Calculated properties

Calculations on the initial uptake of HfCl4 after the inhibitor 3-hexyne (100 Pa; a layer with a one-molecule gap in each cell wherever it stays) on bare TiN(100) vs. a-SiO$_2$, σ(OH) = 4.1 nm⁻² (precursor partial pressure 10 Pa) with transition-state theory on rev-vdW-DF2//r2SCAN+rVV10 (no better than guessing on published processes) (remark: this method missed its lab check on sticking probabilities; first steps on ideal surfaces, not a film's selectivity; one patch of a glass that a learned potential made; the limits are for a further step that takes 1 s or no time; the slab has a lower form; this approach missed its lab check on selectivity; uptake on TiN(100) may be too high) yield a lower limit of log10 of the uptake rate on TiN(100) over that on SiO$_2$ at 350 °C of -10.3 and an upper limit of the common logarithm of the ratio of the uptake rate on the (100) surface of TiN to that on SiO$_2$ at 350 °C of 0.8.